Computed values

DFT (r2SCAN) predicts that In₅N₂PSb₂ (Imm2) has a density of states within about 0.4 eV of the Fermi level of 0.123 states/eV per atom and a highest zone-centre vibration of the computed cell of 473.7 cm⁻¹.

DFT (r2SCAN) predicts that LaGdGa₂Al₆ (Amm2) has a density of states within about 0.4 eV of the Fermi level of 0.451 states/eV per atom, a spin polarisation near the Fermi level of -0.48 %, a shear modulus (Hill average) of 29.40 GPa, a Young's modulus (Hill average) of 78.32 GPa, a highest zone-centre vibration of the computed cell of 369.6 cm⁻¹ and a largest spin moment on one atom of 7.236 μB.

HISS predicts that MgRhN (P4₂/mmc) has a density of states within about 0.4 eV of the Fermi level of 0.264 states/eV per atom.

DFT (r2SCAN) predicts that Co8B3C (P422) has a density of states within about 0.4 eV of the Fermi level of 0.638 states/eV per atom, a spin polarisation near the Fermi level of -60.41 % and a largest spin moment on one atom of 1.416 μB.

optPBE-vdW predicts that Be2V (P63/mmc) (on the lattice of Be2Mo) has a density of states within about 0.4 eV of the Fermi level of 0.901 states/eV per atom.

DFT-LDA gives NiPd₃O₄ (Fmmm) a density of states within about 0.4 eV of the Fermi level of 0.401 states/eV per atom.

hybrid DFT (HSE06) gives LaYRu₂Co₂B₄ (C222) a density of states within about 0.4 eV of the Fermi level of 0.177 states/eV per atom, a shear modulus (Hill average) of 75.87 GPa, a Young's modulus (Hill average) of 191.4 GPa, a highest zone-centre vibration of the computed cell of 763.2 cm⁻¹, an energy of mixing from LaRuCoB2 and YRuCoB2 in the I-4m2 structure of 12.23 meV/atom and a Poisson's ratio (Hill average) of 0.261.

DFT (r2SCAN) predicts that Hf3NiIr2Cu3Al3 (Imm2) has a density of states within about 0.4 eV of the Fermi level of 0.475 states/eV per atom, a highest zone-centre vibration of the computed cell of 307.5 cm⁻¹ and an energy of mixing from HfIrCuAl and HfNiCuAl in the F-43m structure of 2.935 meV/atom.

DFT (PBEsol) predicts that PtNiCu2 (Pmm2) has a density of states within about 0.4 eV of the Fermi level of 1.126 states/eV per atom, a spin polarisation near the Fermi level of -10.36 % and a largest spin moment on one atom of 0.161 μB.

DFT (r2SCAN) gives NaTlFe₂S₄ (Cm) (remark: not the ground state; doubtful) a density of states within about 0.4 eV of the Fermi level of 0.757 states/eV per atom and a highest zone-centre vibration of the computed cell of 441.9 cm⁻¹.

DFT (r2SCAN) gives ScCoIr₂B₂ (Cccm) (-1% biaxial strain in the (010) plane) a density of states within about 0.4 eV of the Fermi level of 0.394 states/eV per atom, an energy relative to the unstrained cell of 3.488 meV/atom and a mean in-plane stress, positive in tension of -4.771 GPa.

rMS-RPBEl predicts that Ru₄AlSn₃ (Im-3m) has a density of states within about 0.4 eV of the Fermi level of 0.247 states/eV per atom.